DFT results

the gas-phase dissociative electron attachment e⁻ + BH2(vinyl) → BH(vinyl)⁻ (rearranged) + H was studied in PBE0-D3(BJ)//ωB97X-D3(BJ) (remark: not checked against measurements), where its minimum energy thermochemically required for the reaction at 0 K equals 2.04 eV. the reaction Ru(dmpd)2* → Ru(CH3C(CH)CHC(CH2)CH3)(dmpd)* + H* on Ru(0001) precovered with 5.0 H per nm² (1.59 nm² cell, dmpd: 2,4-dimethylpentadienyl) was studied in harmonic transition-state theory on optB88-vdW//rev-vdW-DF2 (remark: the same calculation in rev-vdW-DF2 missed its lab check on clean surfaces' barriers; the search may have missed a lower arrangement of the layer; the barrier may be too low, as DFT didn't follow the whole path; any barrier to entering the layer is left out; no saddle, as the path falls straight to the products; may be too fast, as any rise to the separated fragments isn't counted), where its log10 of the reactive uptake coefficient at 300 °C, excluding site blocking by the layer equals 0.0.